Calculated properties

r²SCAN gives Zr₇Te (space group Fm-3m) a ΔE_f of -0.19 eV/atom.
r²SCAN predicts that FeRuBi₂O₆ (space group R-3m) has a ΔE_f of -1.20 eV/atom.
r2SCAN-L gives NiPt₂Co₃Fe₂ (space group Pmm2) (remark: doubtful: it includes the strain energy of another functional's geometry) a ΔE_f of -0.08 eV/atom.
r²SCAN predicts that LaBr3 (space group P63/mmc) has a ΔE_f of -2.25 eV/atom. Experimentally, LaBr3 (P63/m) has a formation enthalpy of -208 kcal/mol (298 K).
GGA-PBEsol predicts that BaTl2MoWO8 (space group R3m) has a ΔE_f of -2.07 eV/atom.
HSE predicts that Au₂KPO₄ (space group I-42m) (remark: doubtful: it includes the strain energy of another functional's geometry) has a ΔE_f of -1.22 eV/atom.
HSE gives Cu₂Ru₃ (space group R-3m) a ΔE_f of 0.29 eV/atom.
AM05 gives Sn₂InAuCu (space group P3m1) a ΔE_f of 0.07 eV/atom.
DFT-LDA predicts that Y₄AsN₂Se (space group P2/m) has a ΔE_f of -1.89 eV/atom.
DFT-LDA predicts that Sn₄Au₃CuLa₂ (space group P-4m2) (remark: doubtful: it includes the strain energy of another functional's geometry) has a ΔE_f of -0.61 eV/atom.
rVV10 gives WTiSe₄ (space group P2/m) a ΔE_f of -0.64 eV/atom.
MACE-MPA-0 (machine-learned potential) predicts that CdSn2Se3 (space group I4/mmm) has a ΔE_f of -0.45 eV/atom.
GGA-PBEsol predicts that Al₂Fe₃Si (space group P-3m1) has a ΔE_f of -0.49 eV/atom.
MS-PBEl predicts that ScNiCr2O6 (space group R3) (remark: not the ground state; doubtful: it includes the strain energy of another functional's geometry) has a ΔE_f of -2.11 eV/atom.
GGA-PBEsol gives LaBa₂SbO₆ (space group Fm-3m) a ΔE_f of -2.73 eV/atom.
PET-OMat-S (machine-learned potential) predicts that RuFeNb₆ (space group Pm-3) has a ΔE_f of -0.08 eV/atom.
rev-vdW-DF2 predicts that Bi₂Sb₂S₃Te₃ (space group P2/m) has a ΔE_f of -0.26 eV/atom.
HSE predicts that GeSn₈C₃ (space group P3m1) (remark: doubtful: it includes the strain energy of another functional's geometry) has a ΔE_f of 0.66 eV/atom.
PET-MAD-S 1.6 (machine-learned potential) predicts that Sn₂Ga₃PdCd₃ (space group P-62m) has a ΔE_f of -0.04 eV/atom.
rev-vdW-DF2 predicts that Pt₂VS₄Te₂ (space group C2/m) has a ΔE_f of -0.43 eV/atom.
r2SCAN+rVV10 predicts that CoNiPd2 (space group P-6m2) has a ΔE_f of 0.09 eV/atom.
GGA-PBEsol gives BaLaFeBiO6 (space group Cm) a ΔE_f of -2.15 eV/atom.
MACE-MPA-0 (machine-learned potential) predicts that AlCu₂Ca (space group R-3m) has a ΔE_f of -0.26 eV/atom.
SevenNet-l3i5 (machine-learned potential) gives ZnCdMgSe₂S (space group P1) (P1 atomic arrangement with 50% mixed pairs) a ΔE_f of -0.88 eV/atom.
PET-MAD-S 1.6 (machine-learned potential) predicts that a freestanding sheet of cadmium(II) fluoride (CdF₂) has a ΔE_f of -2.36 eV/atom.
PET-OMAD-S (machine-learned potential) gives Ca₁₀N₄SeS₃ (space group P1) a ΔE_f of -1.42 eV/atom.
N12 gives BiPt₂BaSb (space group P2₁/m) (remark: doubtful: it includes the strain energy of another functional's geometry) a ΔE_f of -0.69 eV/atom.
DFT-LDA predicts that Sn₃Pb₄Se₂Te₅ (space group R3m) (remark: doubtful: it includes the strain energy of another functional's geometry) has a ΔE_f of -0.39 eV/atom.
r²SCAN predicts that ScSnO (space group P4/nmm) has a ΔE_f of -2.22 eV/atom.
AM05 predicts that Ba₂PbAsBi (space group Cmc2₁) (remark: doubtful: it includes the strain energy of another functional's geometry) has a ΔE_f of -0.74 eV/atom.
r²SCAN predicts that IrCs₄S₄ (space group C2/m) (remark: not the ground state) has a ΔE_f of -0.96 eV/atom.
GGA-PBEsol gives Bi₂YLa (space group P4/mmm) a ΔE_f of -0.99 eV/atom.